Simulation summary

| Compound | Case | Theory | Remark | Result |
|---|---|---|---|---|
| amorphous Si3N4 with 4.3 NH2 and 4.3 NH per nm² | reaction [CHO2]* + MoO2Cl2 → Cl* + [CHO2]MoO2Cl at a full inhibitor layer of HCOOH (bound by HCOOH + NH2* → CHO2* + NH3; 4.3 per nm²), less one molecule per cell,, 1.16 nm² cell | rev-vdW-DF2//r2SCAN+rVV10 | not checked against measurements; its edge-sharing tetrahedra may be unusually reactive; one patch of a glass that a learned potential made; the slab has a lower form | reaction energy (from the separated reactants to the adsorbed products) -0.01 eV |
| a-HfO2 (6.7 OH/nm²) | reaction O-[C3H9Si]* + Hf(NMe2)4 → O-Hf(NMe2)3* + [C3H9Si]NMe2 (Hf(NMe2)4 = tetrakis(dimethylamido)hafnium) at a full inhibitor layer of chlorotrimethylsilane (bound by SiMe3Cl + H* → SiC3H9* + HCl; 2.5 per nm²), less one molecule per cell,, 1.19 nm² periodic slab model | HSE06-D3(BJ)//r2SCAN+rVV10 | not checked against measurements; one patch of a glass that a learned potential made; other bonds change too | reaction energy (from the separated reactants to the adsorbed products) -1.45 eV; reaction energy (from the separated reactants to the separated products) -0.68 eV |
| CH2NH* → CH2N* + H* on W(110) | - | RPBE//rev-vdW-DF2 | not checked against measurements | reaction energy (each species adsorbed separately) -0.65 eV |
| step Al(CH3)(ad) + H(ad) → CH4(ad) + Al(ad) on the Mo (321) facet | - | optB88-vdW//rev-vdW-DF2 | this method puts whole depositions too far uphill | reaction energy (each species adsorbed separately) 0.40 eV |
| reaction cyclo[C(C(C)(CH2))CCC(CH2)CHCH]* → cyclo[C(CC)CCC(CH2)CHCH]* + CH2* on Ru(10-15) | - | optB88-vdW//rev-vdW-DF2 | not checked against measurements | reaction energy (each species adsorbed separately) 0.42 eV |
| dissociation of adsorbed BH2OC(CH3)(CHC(CH3)(O)) into adsorbed BHOC(CH3)(CHC(CH3)(O)) and an adsorbed H atom on the (111) surface of Ir | - | r2SCAN+rVV10//rev-vdW-DF2 | not checked against measurements | reaction energy (each species adsorbed separately) 0.02 eV |
| reaction TaCp(NH)(CO)* → TaCpN(CO)* + H* on N-terminated ε-TaN(10-11) | - | optB88-vdW//rev-vdW-DF2 | this method puts whole depositions too far uphill | reaction energy (each species adsorbed separately) -0.31 eV |
| bare (100) face of TiN | reaction HBpin → B(pin)* + H* (HBpin = pinacolborane), 1.16 nm² periodic slab model | r2SCAN+rVV10 | not checked against measurements | reaction energy (from the separated reactants to the adsorbed products) -0.85 eV |
| splitting of chemisorbed AlHCl into adsorbed AlCl and a hydrogen adatom on Al-terminated θ-CuAl2(001) | - | r2SCAN+rVV10//rev-vdW-DF2 | this method puts whole depositions too far uphill | reaction energy (each species adsorbed separately) 0.45 eV |
| dissociation of adsorbed SiI4 into SiI3* and I* on Si-terminated C54 TiSi2(111) | - | RPBE//rev-vdW-DF2 | not checked against measurements | reaction energy (each species adsorbed separately) -1.01 eV |
| amorphous SiCN:H with a hydrogen content of 39 at.% (simulation cell Si36N22C28H54) | reaction Si-CH3 + H2O → Si-OH + CH4 of one molecule with one Si-CH3 bond, avg. over 3 typical bond sites | r2SCAN on r2SCAN+rVV10 geometries | the same calculation in r2SCAN+rVV10 missed its lab check on reaction energies; the glass is a bond-switching model | reaction energy (from the free gas and the empty glass, with the by-product removed to the gas, negative if favourable) -1.31 eV |
| dissociation of MoO(HCl)(NH)Cl3* into MoO(NH)Cl3* and HCl* on Mo/N-terminated β-Mo2N(001) | - | RPBE//rev-vdW-DF2 | this method puts whole depositions too far uphill | reaction energy (each species adsorbed separately) -1.42 eV |
| a-SiO2 (4.1 OH/nm²) | reaction O-H* + Ru(acac)2(CO)2 → O-Ru(acac)(CO)2* + Hacac (Ru(acac)2(CO)2 = bis(acetylacetonato)dicarbonylruthenium) at a full inhibitor layer of acetic acid (bound by AcOH + OH* → C2H3O2* + H2O; 3.4 per nm²), 1.45 nm² periodic slab model | HSE06-D3(BJ)//r2SCAN+rVV10 | not checked against measurements; one patch of a glass that a learned potential made; other bonds change too; the slab has a lower form | reaction energy (from the separated reactants to the adsorbed products) 0.77 eV; reaction energy (from the separated reactants to the separated products) 0.73 eV |
| otherwise hydrogen-terminated Si(110) surface | reaction SnCl4(g) → SnCl3* + Cl* (dissociative adsorption) at two top atoms that surface each other across a trough (bare Si and bare Si), 1.25 nm² simulation cell | rev-vdW-DF2//r2SCAN+rVV10 | not checked against measurements | reaction energy (from the separated reactants to the product) -3.15 eV |
| CC(O)CHCO(ads) → CHC(C)O(ads) + CO(ads) on Rh(211) | - | optB88-vdW//rev-vdW-DF2 | not checked against measurements | reaction energy (each species adsorbed separately) -0.77 eV |
| CH3CH(CH3)CH3_ads → CH3CH(CH2)CH3_ads + H_ads on aluminum-terminated Al3Ta(110) | - | RPBE//rev-vdW-DF2 | not checked against measurements | reaction energy (each species adsorbed separately) 0.73 eV |
| a-Al2O3 (7.2 OH/nm²) | reaction [C2H5O]* + Mo(NtBu)2(NMe2)2 → NMe2* + [C2H5O]Mo(NtBu)2(NMe2) (Mo(NtBu)2(NMe2)2 = bis(tert-butylimido)bis(dimethylamido)molybdenum) at a full inhibitor layer of ethanol (bound by EtOH + OH* → C2H5O* + H2O; 5.4 per nm²), less one molecule per cell,, 1.11 nm² periodic slab model | optB88-vdW//r2SCAN+rVV10 | not checked against measurements; in the adsorbed product the ligand only bridges to the surface; one patch of a glass that a learned potential made; the slab has a lower form | reaction energy (from the separated reactants to the adsorbed products) 0.01 eV |
| Al(CH3)3Cl* → Al(CH3)2Cl* + CH3* on Al/Rh-terminated RhAl(110) | - | r2SCAN+rVV10//rev-vdW-DF2 | this method puts whole depositions too far uphill; a pose with a barely broken bond is lower | reaction energy (each species adsorbed separately) -0.78 eV |
| reaction Mo(Cp)* → Mo(cyclo[CCHCHCHCH])* + H* on Si-terminated tetragonal MoSi2(112) | - | rev-vdW-DF2 | this method puts whole depositions too far uphill | reaction energy (each species adsorbed separately) 0.13 eV |
| bond scission of adsorbed Al(C2H5)F that gives AlF* and C2H5* on the Al-terminated (100) surface of RuAl | - | RPBE//rev-vdW-DF2 | this method puts whole depositions too far uphill | reaction energy (each species adsorbed separately) 0.37 eV |
| Hf(NH2)I(a) → Hf(NH)I(a) + H(a) on HfN(100)-Hf/N | - | rev-vdW-DF2 | this method puts whole depositions too far uphill; the program warned about an electronic state | reaction energy (each species adsorbed separately) -0.31 eV |
| Ge(001)-(2×1):H | reaction C (second layer) + Ge (top layer) → C (top layer) + Ge (second layer) (direct exchange between the top two layers; the two bonded atoms swap places directly, with no adatom or vacancy to help), 2.56 nm² simulation cell | RPBE//r2SCAN+rVV10 | not checked against measurements | reaction energy -0.87 eV |
| the reaction Al(CH3)3* → Al(CH3)2* + CH3* on Cu(111) | - | RPBE//rev-vdW-DF2 | this method puts whole depositions too far uphill | reaction energy (each species adsorbed separately) 0.05 eV |
| *CH2CHC(O)CHCHCHC + *O → *CH2CHC(O)CHCCHC + *OH on Ni(111) | - | r2SCAN+rVV10//rev-vdW-DF2 | not checked against measurements; close to its periodic image, so may depend on the cell's size | reaction energy (each species adsorbed separately) 0.24 eV |
| amorphous MoO3 with an OH density of 4.1 nm⁻², as a model of native Mo oxide | reaction O-H* + Hf(NMe2)4 → O-Hf(NMe2)3* + HNMe2 (Hf(NMe2)4 = tetrakis(dimethylamido)hafnium) at a full inhibitor layer of ethanol (bound by EtOH + OH* → C2H5O* + H2O; 3.4 per nm²), less one molecule per cell,, 1.46 nm² periodic slab model | r2SCAN+rVV10 | not checked against measurements; may be too low, as electrons probably enter the slab's coarsely sampled conduction band; one patch of a glass that a learned potential made | reaction energy (from the separated reactants to the adsorbed products) -3.00 eV; reaction energy (from the separated reactants to the separated products) -1.81 eV |
| CHNH_ads → CNH_ads + H_ads on silicon-terminated CoSi2(111) | - | r2SCAN+rVV10//rev-vdW-DF2 | not checked against measurements | reaction energy (each species adsorbed separately) 0.55 eV |
| cyclo[C(CH2CH3)(SiH3)CHCHCHCH]* → cyclo[C(CH2CH3)(SiH2)CHCHCHCH]* + H* on Ni-terminated δ-Ni2Si(100) (axes b < a < c) | - | r2SCAN+rVV10//rev-vdW-DF2 | not checked against measurements | reaction energy (each species adsorbed separately) -0.22 eV |
| porous carbon-doped oxide (SiCOH) with a methyl-to-silicon ratio of 2:3 (Si27C18O45H54 supercell) | reaction Si-CH3 + H2 → Si-H + CH4 of one molecule with one Si-CH3 bond, representative scissile bond of 1.83 Å, attacked Si center bearing 3 O and 1 C, departing C bearing 3 H and 1 Si, angled 110°, 110° and 112° from that bond | rev-vdW-DF2 on r2SCAN+rVV10 geometries | the same calculation in r2SCAN+rVV10 missed its lab check on reaction energies; the glass is a bond-switching model | reaction energy (from the free gas and the empty glass, with the by-product removed to the gas, negative if favourable) -0.03 eV |
| step Si3H8* + Cl* → SiH3SiH2SiH2* + HCl* on NbSi2(10-12) with Si termination | - | RPBE//rev-vdW-DF2 | not checked against measurements | reaction energy (each species adsorbed separately) 0.57 eV |
| AlN(0001) with 75% of the surface Al atoms bearing NH2 and 25% bearing NH3 | reaction Mo(PhEt)2 → Mo(PhEt)* + PhEt (Mo(PhEt)2 = bis(ethylbenzene)molybdenum), 1.00 nm² periodic slab model | HSE06-D3(BJ)//r2SCAN+rVV10 | not checked against measurements; a structure isn't fully relaxed; its electronic state is in doubt; the polar slab has an unscreened field | reaction energy (from the separated reactants to the separated products) 1.00 eV |